DFT results

formula & symmetry & case & functional & remark & result \\
\hline
trinickel silicide & Pm$\bar{3}$m & tantalum diffusion by exchange with a vacancy, on the Ni sublattice, in a pair with one Ni vacancy & r2SCAN & - & QTAIM charge of Ta in the ground-state configuration 1.28 e; m_Ta, lowest-energy state 0 μ_B; relaxation volume in the lowest-energy state 5.7 Å^3; closest Ta-Ni contact in the lowest-energy structure 2.42 Å; closest Ta-Si contact in the lowest-energy structure 2.57 Å \\
loss of one H atom from adsorbed Rh(CH$_2$CHCH$_2$)$_3$ to the Rh(211) surface, leaving Rh(CH$_2$CHCH$_2$)$_2$(CH$_2$CHCH)* and H*, at a CO precoverage of 7.3 per nm² & - & surface cell area 1.78 nm² & optB88-vdW//rev-vdW-DF2 & the same calculation in rev-vdW-DF2 missed its lab check on clean surfaces' barriers; the barrier may be too high, as the path starts above the reactants' lowest state; any barrier to entering the layer is left out & transition-state energy referenced to the vapor-phase reactant -1.40 eV \\
4H-silicon carbide & - & Be$_{Si}$-F$_{i}$ associate, 4H polytype, charge 0, spin 1/2, on the hexagonal site of Si, about Cs symmetry, nucleus: F with 1 C at 1.48 Å and 1 Be at 1.52 Å, part of the defect, 2.29 Å from the atom with the most spin & PBEsol on HSE06 geometries & - & ∫(ρ↑ − ρ↓) dV over the atom's Voronoi cell 0.032 electrons \\
nickel monoaluminide & Pm$\bar{3}$m & one extra Al atom, kick-out configuration on an Ni site & LAK + defect scattering theory & not checked against measurements; a host atom left its site as it relaxed; may depend on the cell's size & residual resistivity per atomic percent in the dilute limit 12.2 μΩ cm per at.% \\
amorphous Ga-Zn oxide (Ga:Zn = 1:1) & - & O atom (bonded to 2 Ga and 1 Zn; 3.70 Å from the defect) at an O vacancy holding one H (charge -1; as H on metal; the missing O was bonded to 2 Ga and 1 Zn; nearest metals Ga at 1.7 Å, Ga at 2.0 Å, Zn at 2.2 Å, Ga at 3.6 Å and Ga at 3.6 Å) & LAK on r2SCAN geometries & such values missed their lab check; a learned potential made the glass; metals trap two of the electrons & ¹⁷O quadrupolar coupling constant C_Q 5.38 MHz \\
amorphous indium gallium zinc oxide with an atomic ratio of In:Ga:Zn = 1:2:1 & - & In atom (bonded to 5 O; 3.93 Å from the defect) at interstitial H (charge +1; as a hydroxyl; nearest metals Ga at 2.5 Å, Ga at 2.5 Å, Zn at 2.9 Å, In at 3.0 Å and In at 3.9 Å) & HSE06 on r2SCAN geometries & such values missed their lab check, which had only other elements; a learned potential made the glass; the sign means little, as η is near 1 & C_Q(¹¹⁵In) -156 MHz \\
Hf at the Σ11 (332)[1-10] symmetric tilt grain boundary in bcc Mo & - & substituting for Mo 2.5 Å from the boundary plane, one solute atom per 0.93 nm² & r2SCAN & this method missed its lab check & solute binding energy relative to a substitutional site in bulk Mo, negative if bound -0.18 eV \\
MoCl$_5$ on hydroxylated monoclinic HfO$_2$(001) with 7.6 bridging OH per nm² & - & not dissociated, surface concentration 0.95E14 cm-2 & r2SCAN+rVV10 & at best metastable, as a reacted form is lower in r2SCAN+rVV10 & shortest bond from adsorbate Cl to surface Hf 2.66 Å; shortest bond from adsorbate Mo to surface O 1.93 Å; minimum H-bond length, surface O-H···Cl (H···acceptor distance) 2.08 Å; largest Mo-Cl bond length change upon adsorption 0.375 Å \\
hexagonal gallium nitride & - & Al$_{Ga}$-Mg$_{Ga}$ associate, charge 0, spin 1/2, about C1 symmetry, nucleus: Ga with 4 N at 1.91 to 1.96 Å, 1.91 Å from the atom with the most spin, the higher in isotropic coupling's size of 2 such & HSE06 & may not be the lowest state of this charge; not fully relaxed; the cell is far too small for this state; the isotropic part lacks core polarization & A$_{iso}$(⁶⁹Ga) -34.4 MHz; ⁶⁹Ga anisotropic hyperfine parameter b (A∥ = a + 2b) 0.60 MHz \\
β-Si$_3$N$_4$(0001) surface with 6.0 NH$_2$/nm² and 6.0 NH/nm² & - & reaction N-SiH(NH2)2* + NH3 → N-Si(NH2)3* + H2 (co-reactant's ligand exchange; following N-H* + SiH2Cl2 → N-SiH2Cl* + HCl and then N-SiH2Cl* + NH3 → N-SiH2(NH2)* + HCl and then N-SiH2(NH2)* + NH3 → N-SiH(NH2)2* + H2; the grafted Si is bonded to one NH of the surface), 1.50 nm² supercell & r2SCAN+rVV10 & charges from the smooth valence density & net Bader charge of the reacting Si at the TS 3.06 e; net Bader charge of the reacting N at the TS -1.55 e \\
low-density a-InGaZnO$_4$ (ρ = 5.53 g/cm³) & - & O atom (neighbours Ga at 1.79 Å (which has 4 O), Zn at 2.02 Å (4 O), In at 2.10 Å (6 O)), undefected host, quenched structure no. 8, broadening width 1 eV, energies corrected to reproduce the experimental peak in ZnO & LAK with a full core hole on r2SCAN geometries & such values missed their lab check; a learned potential made the glass & oxygen K-edge XAS onset (0.25 Mb cross-section threshold) 532.16 eV; centroid energy of the O K-edge absorption spectrum between 528 and 548 eV 538.49 eV; O K-edge NEXAFS peak position (1st of 3) 534.3 eV; energy of the 2nd of 3 peaks in the O K-edge XANES 538.9 eV; position of the 3rd of 3 oxygen K-edge X-ray absorption peaks 545.5 eV \\
α-quartz GeO2 & P3121 & Ti on Ge's site, charge +1, spin 1/2, about C1 symmetry, nucleus: Ti with 4 O at 1.76 to 1.99 Å, part of the defect, 1.99 Å from the atom with the most spin & PBEsol on HSE06 geometries & not checked against measurements; a lower, rearranged state exists & ⁴⁷Ti quadrupolar coupling constant 59.6 MHz \\
the reaction Ir(hfac)(CO)2* → Ir(CF3C(O)CC(CF3)O)(CO)2* + H* on Ir(211) precovered with 7.7 NH per nm² & - & 1.82 nm² cell, hfac: hexafluoroacetylacetonate & harmonic transition-state theory on optB88-vdW//rev-vdW-DF2 & the same calculation in rev-vdW-DF2 missed its lab check on clean surfaces' barriers; the barrier may be far too high, as the path may not begin at the reactant's lowest pose; may be too fast, as any rise to the separated fragments isn't counted & log10 of the reactive sticking coefficient at 300 °C, neglecting site blocking by the layer -4.1 \\
one HF molecule on free-standing monolayer 1H-MoS2 with two S vacancies, one in each face and as close as they can be & - & - & r2SCAN+rVV10 & r2SCAN+rVV10 missed its lab check on the few such cases measured; one such state, which may not be the lowest & energy relative to the free gas, dissociated and chemisorbed -1.53 eV \\
hydroxylated (101) face of α-cristobalite SiO$_2$ with 4.9 OH nm⁻² present as single silanols & - & band of the Si-O stretch of OH bonded to Si (mixed with the bend of OH bonded to Si; motion of the slab's own bonds; 5 modes per cell) at the reacting site after the step Ta-O-H* + HfCl4 → Ta-O-HfCl3* + HCl (earlier: TaCl5 binds at O-H and loses Cl as HCl, then H2O replaces the grafted group's Cl with OH, releasing HCl (four times)), cell area 1.6 nm² & r2SCAN+rVV10 & the product may have lower forms & average bond length for the stretching mode 1.620 Å; Cartesian harmonic force constant k coupling the two atoms along their bond 27.9 eV/Å²; share of the assigned vibration in the band 56 % \\
the third intermediate in the aqueous cleavage of the Hf-O bond of Hf(OH)3-OHf(OH)3 (a cluster model of HfO2) by HO2⁻ (keeping its O-O bond) & - & 3 further explicit waters, etchant at 1 mol/L, a path on which the metal first binds the new group; at this point: with the bond whole and a new group other than water on the metal & B3LYP-D4/C-PCM & - & distance between the central Hf and the leaving O 2.180 Å \\
P-doped silica glass (PSG, atomic P/Si = 1/8, Si$_{32}$P$_4$O$_{74}$ supercell) & - & reaction P-O + CH3OH → P-OCH3 + H-O of one molecule with one P-O bond, scission of a representative 1.58 Å bond, with 4 O around the attacked phosphorus and 2 P subtending 132° at the leaving oxygen & r2SCAN on r2SCAN+rVV10 geometries & not checked against measurements; the glass is a bond-switching model & initial-state energy (molecule next to the bond) referenced to the free gas and the bare glass 0.05 eV \\
a-InGaO (In:Ga = 1:5) & - & O atom (bonded to 3 Ga; 3.77 Å from the defect) at an O vacancy holding one H (charge +1; as H on metal; the missing O was bonded to 3 Ga; nearest metals Ga at 1.9 Å, Ga at 2.2 Å, Ga at 2.5 Å, Ga at 3.4 Å and Ga at 3.4 Å) & r2SCAN & such values missed their lab check; a learned potential made the glass; includes a lasting rearrangement of the glass & ¹⁷O quadrupolar coupling constant C_Q 5.39 MHz; η (EFG) 0.53 \\
h-boron nitride & P6$_3$/mmc & O$_{N}$-O$_{N}$ associate, at the measured lattice, charge +1, spin 1/2, about Cs symmetry, nucleus: N with 3 B at 1.45 Å, 3.9 Å from the atom with the most spin, mean of 2 alike & r2SCAN on HSE06 geometries & in a test radical the isotropic part was over 25% off the all-electron value & ¹⁴N Fermi contact hyperfine constant 0.64 MHz; axial part b of the ¹⁴N hyperfine interaction (A∥ = a$_{iso}$ + 2b) 0.17 MHz \\
polar Pca2_1 ZrO$_2$(001) slab between the Ti faces of two TiN(111) electrodes shorted together & - & 8 cation planes thick, rock-salt TiN strained to fit the film, abrupt single-domain model, polarization counted from cubic fluorite, with 1/2 N added for each outermost cation at its top interface, polarized toward the top interface & PBEsol on r2SCAN+rVV10 geometries & not checked against measurements & E$_z$ in the film (+z along the out-of-plane polarization) -2.1 MV/cm \\
Ni at the (21-31) twin boundary in hcp Ru & - & one solute atom per 0.93 nm² & r2SCAN & not checked against measurements; the host has moments that may be an artifact & free-surface segregation energy, ΔE$_{seg}$^FS, relative to substitutional solute in bulk Ru, for the lowest-energy site on either fracture surface (negative = segregation favored) -0.89 eV \\
amorphous In-Ga oxide (In:Ga = 1:1) & - & O atom (bonded to 2 In and 1 Ga; 3.93 Å from the defect) at an O vacancy (charge +2; the missing O was bonded to 1 In and 2 Ga; nearest metals Ga at 1.8 Å, Ga at 2.3 Å, In at 2.5 Å, In at 3.1 Å and In at 3.4 Å) & LAK on r2SCAN geometries & such values missed their lab check; a learned potential made the glass & ¹⁷O quadrupolar coupling constant C_Q 5.21 MHz \\
amorphous indium gallium zinc oxide with an atomic ratio of In:Ga:Zn = 1:3:6 & - & Zn atom (bonded to 4 O; 2.21 Å from the defect) at an O vacancy (charge +2; the missing O was bonded to 1 In and 3 Zn; nearest metals Zn at 2.2 Å, Zn at 2.2 Å, Zn at 2.3 Å, In at 2.4 Å and Zn at 3.0 Å) & HSE06 on r2SCAN geometries & such values missed their lab check; a learned potential made the glass; includes a lasting rearrangement of the glass & zinc-67 quadrupolar coupling C_Q 26.6 MHz \\
bare TiO$_2$ anatase (001) & - & etch step *TiCl3 + HCl(g) → *TiCl3-Cl + H (on 1 Cl) (HCl splitting its H-Cl bond; once the site has reacted with 3 HCl), 1.28 nm² surface cell & rev-vdW-DF2//r2SCAN+rVV10 & not checked against measurements; a barrierless path may exist; a higher saddle may lie on the way; the saddle covers only a later part of the step; the surface is metastable, as it has a lower form & E(TS) − E(adsorbed state) 0.06 eV; transition-state energy relative to the separated reactants -0.29 eV; overall barrier height, max(E$_j$ − E$_i$) for state j after state i 0.06 eV \\
amorphous Ga-Zn oxide (Ga:Zn = 1:2) & - & Zn atom (bonded to 4 O at 1.89 to 2.02 Å) (the lower in coupling of 2 such), defect-free, quenched sample 7 & LAK on r2SCAN geometries & such values missed their lab check; a learned potential made the glass & zinc-67 quadrupolar coupling C_Q -19.5 MHz \\
AlP (F-43m) with Sn on 3.12% of the Al sites (7.6×10²⁰ cm⁻³) & - & periodic array of neutral dopants, at the undoped r2SCAN lattice, no spin-orbit coupling & LAK on r2SCAN geometries & the same calculation in HSE06 missed its lab check & calculated electron-induced band gap change in the pristine host (jellium model, equal carrier density) -0.004 eV; m*$_{opt}$ (undoped host + jellium, same electron concentration) 0.450 m_0; Drude plasma frequency of the pristine host with the same electron concentration and a uniform compensating background 1.53 eV \\
beta-gallium(III) oxide & - & Li$_{Ga}$-H$_{i}$ associate, at the Ga site with 4 O neighbors (average distance 1.84 Å), spin moment 1 μB in the 0 charge state and 0 μB in the -1 charge state & HSE06 & the carrier changes its orbital on the way; the host also self-traps holes; from an extrapolated curve; such barriers missed their lab check, and real ones can be far lower & classical barrier to hole trapping by the defect in charge state -1, from configuration-coordinate curves 0.01 eV \\
an O vacancy near the interface of GeO2 on Ge(001) & - & 0.6 Å into the amorphous GeO2 from interface 1, total charge 0, reaction: among the atoms of Ge-Ge + HCl, a step that breaks Ge-Ge and O-H and forms Ge-Cl, Ge-O, Ge-H and Ge-O & r2SCAN & one path at one site in one model; may include a change elsewhere in the stack; not checked against measurements & initial-state energy on the reaction path, measured from the bare neutral site and isolated HCl 0.74 eV; E$_{FS}$ relative to neutral site + HCl(g) -0.97 eV \\
GaF$_3$(01$\bar{1}$2) at its fivefold site & - & reaction Ga* + 3 F* + pyridine(g) → Ga vacancy + GaF3(py)(g) (py = pyridine) at a top Ga atom (originally bonded to 5 F), 2.01 nm² surface cell & HSE06-D3(BJ)//r2SCAN+rVV10 & not checked against measurements & total reaction energy per atom removed 2.46 eV \\
PZT 50/50 & R3m & point defect Re$_{Ti}$ & r2SCAN & this charge state isn't settled & shortest Re–O bond length, q = 0 2.01 Å; Δr(Re) from the lattice site, q = 0 0.09 Å; shortest Re–O bond length, q = -3 2.02 Å; Δr(Re) from the lattice site, q = -3 0.09 Å \\
w-aluminum nitride & - & O$_{N}$-Si$_{Al}$ associate, +1 charge state, S = 1/2, symmetry close to Cs & r2SCAN on HSE06 geometries & this charge is never the stable one & N↑ − N↓ summed over all Al atoms 0.08 electrons; N↑ − N↓ summed over all N atoms 0.25 electrons; N↑ − N↓ summed over all O atoms 0.16 electrons; N↑ − N↓ summed over all Si atoms 0.51 electrons \\
HfZrO4 & Pc & S on O's site, on the O site with 2 Hf + 2 Zr neighbours at a mean 2.19 Å, net spin 1 μB at charge +5 and 0 μB at charge +4, in a metastable form at charge +4 & r2SCAN & it has rearranged away from the named sites; one charge is never the lowest (negative U); an unsure charge correction; a lower structure may be missing; from an extrapolated curve; such values missed their lab check & ΔE$_{rel}$ at q = +5, initial geometry q = +4 1.39 eV \\